DFT results

cubic perovskite NbCaO₃; RPA@r²SCAN; formation energy: -2.9 eV per atom
V4FeS4 [I4/m]; mBEEF (remark: doubtful: it includes the strain energy of another functional's geometry); formation energy: -0.8 eV per atom
Mg-Al compound Mg₈Al [I4/mmm, No. 139]; r2SCAN meta-GGA; formation energy: 0.0 eV per atom
VNiSi (vanadium nickel silicide) [Pnma, No. 62]; r2SCAN meta-GGA; formation energy: -0.6 eV per atom
PoCl₂ [P4/mmm, No. 123], started as Pmmm; PBEsol+SOC (remark: doubtful: it relaxed to a cell whose proportions differ from the given one's by over 8%); formation energy: -0.5 eV per atom
Ba₂Ag₂HfS₅ (barium silver hafnium sulfide) [C2/m, No. 12]; PET-MAD-S 1.6 (machine-learned potential); formation energy: -1.6 eV per atom
In4AlAsSb4 [R3m]; DFT (PBEsol); formation energy: -0.1 eV per atom
RuF₂Cl₂ [Cmmm, No. 65]; r²SCAN+rVV10 (remark: not the ground state); formation energy: -1.4 eV per atom
AgPd2Zn [P4/mmm], started as Cmmm; r2SCAN meta-GGA; formation energy: -0.3 eV per atom
In₄Hf₂WO₁₂ (indium hafnium tungsten oxide) [P1, No. 1]; DFT (PBEsol); formation energy: -2.2 eV per atom
Pt-Au compound Pt₃Au₅ [Cmmm, No. 65]; r2SCAN meta-GGA; formation energy: 0.1 eV per atom
SO₂Cl₂ [Fdd2, No. 43]; DFT-LDA (remark: doubtful: it includes the strain energy of another functional's geometry); formation energy: -1.0 eV per atom
CdBAsO₅ [P3₁21, No. 152]; r2SCAN meta-GGA; formation energy: -1.8 eV per atom
Ba₂OSe [P4/nmm, No. 129]; BEEF-vdW; formation energy: -2.4 eV per atom
CrPd6Au2 [C2/m]; MACE-MPA-0 (machine-learned potential) (remark: not the ground state); formation energy: -0.1 eV per atom
Sc₃Y₃B₂N₈ [R3m, No. 160]; HSE06 hybrid DFT; formation energy: -0.9 eV per atom